Simulation summary

C5H6OS [P212121] by r²SCAN + SOC => spin-orbit-induced spin splitting in the valence band 0.00 meV, CB spin splitting 1 meV
LiCaGaP2 [C2/m, monoclinic] by r²SCAN + SOC => spin-orbit-induced spin splitting in the valence band 0.00 meV, VB spin-splitting coefficient α 0.00 eV Å, CB spin splitting 0.00 meV, SOC-induced spin-splitting parameter α (conduction band) 0.00 eV Å
Sr4GeN4 [C2/c, monoclinic] by r²SCAN + SOC => spin-orbit-induced spin splitting in the valence band 0.00 meV, VB spin-splitting coefficient α 0.00 eV Å, CB spin splitting 0.00 meV, SOC-induced spin-splitting parameter α (conduction band) 0.00 eV Å
K4HCl3 [Cmmm, orthorhombic] by r²SCAN + SOC => spin-orbit-induced spin splitting in the valence band 0.00 meV, VB spin-splitting coefficient α 0.00 eV Å, CB spin splitting 0.00 meV, SOC-induced spin-splitting parameter α (conduction band) 0.00 eV Å
Cs2Zn4V4O15 [C2/c, monoclinic] by r²SCAN + SOC => spin-orbit-induced spin splitting in the valence band 0.00 meV, VB spin-splitting coefficient α 0.00 eV Å, CB spin splitting 0.00 meV, SOC-induced spin-splitting parameter α (conduction band) 0.00 eV Å
Tl2CdBr2F2 [I4/mmm] by r²SCAN + SOC => spin-orbit-induced spin splitting in the valence band 0.00 meV, VB spin-splitting coefficient α 0.00 eV Å, CB spin splitting 0.00 meV, SOC-induced spin-splitting parameter α (conduction band) 0.00 eV Å
CaC8O4F4·4H2O [P21/m, monoclinic] by r²SCAN + SOC => spin-orbit-induced spin splitting in the valence band 0.00 meV, VB spin-splitting coefficient α 0.00 eV Å, CB spin splitting 0.00 meV, SOC-induced spin-splitting parameter α (conduction band) 0.00 eV Å
CuInS2 [R3m, rhombohedral] by r²SCAN + SOC => spin-orbit-induced spin splitting in the valence band 0.00 meV, CB spin splitting 0.00 meV, SOC-induced spin-splitting parameter α (conduction band) 0.05 eV Å
KBiCdCl6 [P-31c, trigonal] by r²SCAN + SOC => spin-orbit-induced spin splitting in the valence band 0.00 meV, VB spin-splitting coefficient α 0.00 eV Å, CB spin splitting 0.00 meV, SOC-induced spin-splitting parameter α (conduction band) 0.00 eV Å
KAg2NbSe4 [Ama2] by r²SCAN + SOC => spin-orbit-induced spin splitting in the valence band 5 meV, VB spin-splitting coefficient α 0.15 eV Å, CB spin splitting 1 meV
Cs2TaSBr5 [I4mm] by r²SCAN + SOC => spin-orbit-induced spin splitting in the valence band 0.00 meV, CB spin splitting 0.00 meV
Ag2PbSiF8 [P2/m, monoclinic] by r²SCAN + SOC => spin-orbit-induced spin splitting in the valence band 0.00 meV, VB spin-splitting coefficient α 0.00 eV Å, CB spin splitting 0.00 meV, SOC-induced spin-splitting parameter α (conduction band) 0.00 eV Å